harmonic transition-state theory on optB88-vdW//rev-vdW-DF2 predicts that the reaction CH3C(CH2)O* → CH3C(CH)O* + H* on Mo(110) (remark: the same calculation in rev-vdW-DF2 missed its lab check on barriers) has a log₁₀ of the forward rate constant kf (s⁻¹) at 200 °C of 9.2, a log₁₀ of the forward rate constant kf (s⁻¹) at 300 °C of 10.0, a log₁₀ of the forward rate constant kf (s⁻¹) at 400 °C of 10.5 and a log10 of the backward rate constant in site⁻¹ s⁻¹ at 300 °C and unit coverages of 5.5.

CCSD(T)//PBE0-D3(BJ) gives the gas-phase reaction WF5 + SiH4 → WHF4 + SiH3F (remark: not checked against measurements) a 298 K reaction enthalpy of -31.5 kJ/mol.

r²SCAN+rVV10 gives the Cu_4 cluster on α-cristobalite SiO₂(101) (2.4 OSiMe3/nm², 2.4 OH/nm²) (lowest-energy 3D or upright configuration) (remark: may include a change of the surface itself; an atom lies within the surface) a d_min(Cu-Cu) in the cluster of 2.24 Å, a d_min to surface H of 1.87 Å, a cluster net charge from Bader analysis of 0.08 e, a Σm_Hirshfeld over the cluster atoms (spin only) of 0.0 Bohr magnetons and a cluster adhesion energy referenced to the unrelaxed gas-phase cluster in its supported shape (positive means bound) of 2.02 eV.

rev-vdW-DF2 gives the reaction SiFI2* → SiFI* + I* on Si-terminated hexagonal MoSi2(10-11) (remark: the surface itself rearranges) a Si–I distance in the transition state, breaking bond of 3.00 Å, a magnitude of the imaginary vibrational wavenumber at the saddle point, slab kept rigid of 118 cm-1, a total net Bader charge of the adsorbed species in the TS geometry of -0.44 e and a ZPE difference between transition state and initial state of 0.00 eV.